DFT results

We ran HSE06 on elpasolite Rb₂NaYF₆ and found that its theoretical Eg^dir is 8.84 eV.
We ran r²SCAN+rVV10 on the (0001) surface of Pb2SCl2 (P-3m1) and found that its E_surf is 0.11 J m-2.
When PbSbO2Cl (I4mm) is calculated with HSE06, the theoretical Eg^dir is 3.00 eV.
When ZrO2: monoclinic ZrO2 with 1 H added, in charge state +1, structure a56bd7 is calculated with r2SCAN, the net change in energy since the start is -0.70 eV.
When tetragonal Zn₂GeO₄ (#122) is calculated with r²SCAN, from the elastic constants, the polycrystalline longitudinal sound velocity is 5.78 km s⁻¹, the shear-wave speed in the polycrystal is 2.75 km s⁻¹ and the Debye characteristic temperature from elastic data is 397 K.
We ran HSE (33% exact exchange) defect energies in mass action on (Be, Te) co-doped GaAs–30% AlAs (10^19.8 cm⁻³ Be, 10^19.45 cm⁻³ Te) grown at 900 °C and anion share 0.64 and found that its log10 of the solubility limit in cm⁻³ is 19.98 and its thermodynamic supersaturation is -0.115 eV.
We ran a fit to the RPA's screening (on r²SCAN's bands) on normal spinel Li₂ZnCl₄ and found that its screening wave vector is 1.29 Å⁻¹.
We ran r2SCAN on tetragonal Pd₄P(210) surface (#114) and found that its E_surf is 1.44 J m-2.
We ran the study of doping limits (r²SCAN+rVV10, against HSE06's band edges) on CsScTe2 (R-3m) and found that its E_pin(p-type) − E_VBM is -0.75 eV and its EC − EF at the n-type doping limit is -0.46 eV.
We ran r2SCAN on rhombohedral NiIrGaGe(101̄1) surface (#146) and found that its adsorption energy of intact CH₄ (r²SCAN) is -0.14 eV.
When Si: the Si(001) surface with 4 O and 1 H added, structure 1a9022 is calculated with our DFT code (PBEsol), the net change in energy since the start is 1.09 eV.
When the silicon face of cubic (3C) SiC(111) strained by −0.5% with fluorine on two thirds of the sites and OH on the rest is calculated with VASP (HSE06), the depth of the valence band maximum below the vacuum level is 7.73 eV.
When tetragonal CuAlTe₂ (#122) is calculated with r²SCAN+D4, the mass per unit volume is 5.30 g/cm^3 and the formation energy with respect to competing phases is -32 meV/atom. When it is measured, the density is 5.5 g/cm³ (chalcopyrite).
When hexagonal LaRu₂Al₃ (#191) is calculated with r2SCAN, the E_form is -0.55 eV/atom.
When Cu(pyrazine)2NbOF5 at +2% strain is calculated with our DFT code (PBE-D4), the pore-limiting diameter is 3.79 Å, the host–guest binding energy for CO₂ is 48.8 kJ/mol, the host–guest binding energy for C₂H₂ is 55.9 kJ/mol and the binding energy of xenon is 38.7 kJ/mol.
We ran r2SCAN on tetragonal CoMnFe₂N₄ (#121) and found that its total magnetic moment per atom is 0.00 Bohr magnetons per atom.